DFT results

(102)-oriented tetragonal Th₃GeO₈ surface (space group I4̄2m, #121) / DFT-r2SCAN / ionization energy 5.8 eV